Simulation summary

formula; symmetry; system; theory; remark; result; experiment
CuFeS2; I-4; +4.5% uniaxial strain along [001], other dimensions held; r2SCAN; -; calculated VBM–CBM gap 0.38 eV; unstrained CuFeS2 (chalcopyrite, I-42d): band gap = 0.53 eV
HfSi3S8; C2/m; -; HSE06@PBE; -; calculated minimum vertical band gap 1.235 eV; -
ordered Ge0.875Si0.125; P-43m; -; GFN1-xTB (tight binding); -; "Voigt–Reuss–Hill shear modulus 33.85 GPa; Hill-averaged Young's modulus 87.39 GPa; elastic constant C11 104.5 GPa; elastic constant C12 52.23 GPa; elastic constant C44 40.24 GPa"; -
TiTaMo5; Fmm2; -; r2SCAN; -; formation energy from the elements -0.05 eV per atom; -
KH2PO3Te; Cm; -; PBE0@PBE; -; calculated minimum vertical band gap 4.913 eV; -
Ge3Bi2Te6; R3m; 4 GPa; r²SCAN+rVV10; -; D(E) averaged from about 0.4 eV below to about 0.4 eV above EF 0.253 states/eV per atom; -
C6H10F6N2Si; P2/c; 4 GPa; DD-r²SCANH; -; calculated minimum vertical band gap 7.182 eV; -
TaMo2N3; R32; -; LDA; doubtful: it includes the strain energy of another functional's geometry; formation energy from the elements -1.02 eV per atom; -
ZrV3Co4Ge4; Pm; on the lattice of V3WCo4Ge4; PBEsol; -; D(E) averaged from about 0.4 eV below to about 0.4 eV above EF 0.833 states/eV per atom; -
Mg2AgAlS4; Ama2; -; PBEsol; -; CBM effective mass 0.23 mₑ; -
Ru3Ni; Imm2; -; vdW-DF3-opt1; -; "D(E) averaged from about 0.2 eV below to about 0.2 eV above EF 1.081 states/eV per atom; average band velocity magnitude at EF 3.391 10⁵ m/s"; -
ZrCo6Ge4Si2; P-6m2; under biaxial strain of +2% in the (0001) plane; SCAN; -; D(E) averaged from about 0.4 eV below to about 0.4 eV above EF 0.525 states/eV per atom; -
Tl2CuAuI6; I4/mmm; -; CAM-B3LYP; -; calculated minimum vertical band gap 3.394 eV; -
BaCaNi2Si2; P4mm; -; LAK; -; D(E) averaged from about 0.2 eV below to about 0.2 eV above EF 0.614 states/eV per atom; -
ScGe2SbTe5; P3m1; -; HSE06; -; calculated minimum vertical band gap 0.663 eV; -
In3Ga2P2As3; Cm; -; PBEsol; -; mean atomic volume 24.7 Å³ per atom; -
NaTlBr2Cl2; Cm; -; rev-vdW-DF2; -; calculated VBM–CBM gap 1.42 eV; -
Mo2Al3; I4/mmm; in the Fe2Al3 lattice; r²SCAN+rVV10; doubtful; D(E) averaged from about 0.2 eV below to about 0.2 eV above EF 0.798 states/eV per atom; -
MnCu5P; P4/mmm; -; LDA; -; formation energy from the elements 0.16 eV per atom; -
GdCuSi; P63/mmc; under biaxial strain of -3% in the (10-10) plane; r2SCAN; -; calculated VBM–CBM gap 0.00 eV; -
YCoMn; Pmma; -; WC; doubtful: it includes the strain energy of another functional's geometry; formation energy from the elements 0.03 eV per atom; -
CS2; Cmce; at 0.5 GPa; HSE06+D3; -; "calculated minimum vertical band gap 4.024 eV; directional harmonic mean hole mass ⟨1/mh*⟩⁻¹ 1.299 mₑ"; -
HfZrVSe6; R3; -; HSE06+D3(BJ); -; largest on-site spin moment 1.233 μ_B; -
UAl3; Pm-3m; +0.75% uniaxial strain along [001]; HSE06; not the ground state; "D(E) averaged from about 0.2 eV below to about 0.2 eV above EF 0.383 states/eV per atom; spin polarization near the Fermi level 2.04 %; largest on-site spin moment 2.380 μ_B; strain energy 0.538 meV/atom; uniaxial stress σ (positive in tension) 1.127 GPa"; -